crystal, method, remark, "activation energy difference relative to bulk diffusion, along the easiest direction [eV]"
Au self-diffusion along the Σ7 (321)[-111] symmetric tilt grain boundary in fcc Au, GGA-PBEsol, the same calculation in r2SCAN missed its lab check; may depend on the cell's width, -0.66
Ag self-diffusion along the Σ11 (113)[1-10] symmetric tilt grain boundary in fcc Ag, GGA-PBEsol, the same calculation in r2SCAN missed its lab check; may depend on the cell's width, -0.60